Q: What does HSE06@PBE give for an orthorhombic GaAlSb2(010) slab (Pmc2_1) (slab thickness = 15.0 Å)?
A: The electron affinity (EA) is 3.73 eV.

Task: estimate the HSE06@PBE result for an orthorhombic MgZnO2(010) slab (Pmc2_1) (slab thickness = 16.8 Å).
Answer: electron affinity (EA) 3.20 eV